First-principles data

We ran r2SCAN on HgZr4N3 in R-3m and found that its formation enthalpy is -1.53 eV atom⁻¹.
When tetragonal As1 Ga4 P2 Sb1 in No. 82 is calculated with r2SCAN+rVV10, the formation enthalpy is -0.39 eV atom⁻¹.
We ran r2SCAN+rVV10 on cubic Rb3 Ta1 Te4 in No. 217 and found that its formation enthalpy is -0.94 eV atom⁻¹.
We ran r2SCAN+rVV10 on monoclinic Hf1 Mg1 Sc2 Te6 in No. 12 and found that its formation enthalpy is -1.19 eV atom⁻¹.
When orthorhombic Cl2 Cs2 Pd1 Rb2 Te2 in No. 65 is calculated with r2SCAN+rVV10, the formation enthalpy is -1.53 eV atom⁻¹.
We ran r2SCAN on Na3W4O12 in Im-3 and found that its formation enthalpy is -2.33 eV atom⁻¹.
When tetragonal C1 N4 Zr5 in No. 87 is calculated with r2SCAN, the formation enthalpy is -1.78 eV atom⁻¹.
We ran r2SCAN on orthorhombic Bi1 Ni2 V1 in No. 63 and found that its formation enthalpy is -0.05 eV atom⁻¹.
We ran r2SCAN on orthorhombic B3 Nb2 Pb1 in No. 65 and found that its formation enthalpy is -0.56 eV atom⁻¹.
When Cs2Au2TiTe4 in P42/mcm is calculated with r2SCAN+rVV10, the formation enthalpy is -0.83 eV atom⁻¹.
When tetragonal Cs3 Nb8 O12 in No. 139 is calculated with r2SCAN, the formation enthalpy is -2.31 eV atom⁻¹.
When hexagonal In3 Mo2 S7 in No. 174 is calculated with optB86b-vdW, the formation enthalpy is -0.72 eV atom⁻¹.
We ran r2SCAN on TlBa4InTa2O12 in R-3 and found that its formation enthalpy is -2.83 eV atom⁻¹.
When tetragonal Co2 P1 Si1 Ta1 Ti1 in No. 115 is calculated with r2SCAN+rVV10, the formation enthalpy is -0.80 eV atom⁻¹.
We ran r2SCAN on hexagonal C3 Mo2 Tc2 in No. 187 and found that its formation enthalpy is -0.11 eV atom⁻¹.
We ran r2SCAN on rhombohedral H6 K1 Mg2 Na1 in No. 155 and found that its formation enthalpy is -0.32 eV atom⁻¹.
We ran r2SCAN on tetragonal Pd5 Si1 Sm1 in No. 123 and found that its formation enthalpy is -0.81 eV atom⁻¹.
When tetragonal ordered In0.5Ga0.5N in No. 122 is calculated with r2SCAN, the formation enthalpy is -0.34 eV atom⁻¹.
We ran r2SCAN on triclinic Bi2 Ge15 Mo2 Si15 Sn30 in No. 1 and found that its formation enthalpy is 0.21 eV atom⁻¹.
When tetragonal As6 Ba4 O1 Zn6 in No. 115 is calculated with r2SCAN+rVV10, the formation enthalpy is -1.05 eV atom⁻¹.
When Zr6AgAu2 in Fmmm is calculated with PBEsol, the formation enthalpy is -0.34 eV atom⁻¹.
When trigonal S1 Se8 in No. 152 is calculated with r2SCAN, the formation enthalpy is 0.02 eV atom⁻¹.
When trigonal Cd9 In1 P1 Te11 Zn2 in No. 156 is calculated with HSEsol, the formation enthalpy is -0.50 eV atom⁻¹.
When monoclinic Sn5 Te6 in No. 12 is calculated with r2SCAN, the formation enthalpy is -0.23 eV atom⁻¹.
We ran r2SCAN on cubic Al2 Co3 Fe2 Ni1 in No. 224 and found that its formation enthalpy is -0.40 eV atom⁻¹.
We ran r2SCAN on W2OsGa in P4/nmm and found that its formation enthalpy is 0.03 eV atom⁻¹.
When ilmenite-type LiNbO3 in R-3 is calculated with HSE06, the formation enthalpy is -2.63 eV atom⁻¹. In experiments on LiNbO3 (hexagonal, R3c), the formation enthalpy is -1365.2 kJ/mol (298 K).
When Rb2Rh4SiAs3 in Amm2 is calculated with r2SCAN, the formation enthalpy is -0.70 eV atom⁻¹.
We ran r2SCAN+rVV10 on monoclinic Ba2 F2 Hg2 Li1 Rb1 S2 Se2 in No. 12 and found that its formation enthalpy is -1.94 eV atom⁻¹.
We ran r2SCAN on monoclinic Ni3 Pd3 Ta2 in No. 11 and found that its formation enthalpy is -0.36 eV atom⁻¹.
We ran r2SCAN on monoclinic Cu1 Sb1 Te1 in No. 8 and found that its formation enthalpy is 0.03 eV atom⁻¹.
When rhombohedral B2 Ga1 O6 Sc1 in No. 148 is calculated with r2SCAN, the formation enthalpy is -2.80 eV atom⁻¹.